Simulation summary

Within DFT-r2SCAN, the (110) facet of Cu$_2$ZrSc$_3$ (P4/mmm) is found to have a work function of 3.48 eV.

Within DFT-r2SCAN, the (211) surface of Sc4Co4Ge7 (I4/mmm) is found to have a work function of 3.90 eV.

Within DFT-r2SCAN, the (11$\bar{2}$0) facet of Al$_5$Co$_2$ (P6$_3$/mmc) (treated as non-magnetic) is found to have a work function of 4.33 eV.

Within r2SCAN+rVV10, the (110) surface of LiSn4Se5 (I4/m) is found to have a work function of 4.58 eV.

The (011) facet of SnRhLiO$_4$ (Imma) was studied in DFT-r2SCAN, where its work function equals 5.15 eV.

The (001) surface of Mn3Co (Cmcm) was studied in DFT-r2SCAN, where its work function equals 4.59 eV.

The (01-11) surface of Fe2Co3Al (P-3m1) was studied in DFT-r2SCAN, where its work function equals 4.13 eV.

The (221) surface of Tc3Ru (Pm-3m) was studied in DFT-r2SCAN, where its work function equals 4.49 eV.

Within DFT-r2SCAN, the (10$\bar{1}$1) facet of V$_2$Ti$_3$Ge$_3$ (P6$_3$/mcm) is found to have a work function of 3.83 eV.

Within r2SCAN+rVV10, the (10$\bar{1}$0) facet of Rh$_3$CaGe$_7$ (R$\bar{3}$c) is found to have a work function of 4.41 eV.

The (10$\bar{1}$0) facet of Sn$_2$Ni$_2$Mg (P$\bar{3}$m1) (treated as non-magnetic) was studied in DFT-r2SCAN, where its work function equals 3.78 eV.

The (103) surface of Ti2Cu (I4/mmm) was studied in DFT-r2SCAN, where its work function equals 4.24 eV.

The (011) facet of GaZr$_3$N (Cmcm) was studied in DFT-r2SCAN, where its work function equals 3.60 eV.

The (111) facet of GaSc$_2$As (Cmcm) was studied in DFT-r2SCAN, where its work function equals 4.01 eV.

The (010) facet of Cu$_2$PSe$_3$ (Imm2) was studied in DFT-r2SCAN, where its work function equals 4.76 eV.

Within DFT-r2SCAN, the (01$\bar{1}$8) facet of Ti$_4$C$_3$O (R$\bar{3}$m) is found to have a work function of 3.43 eV.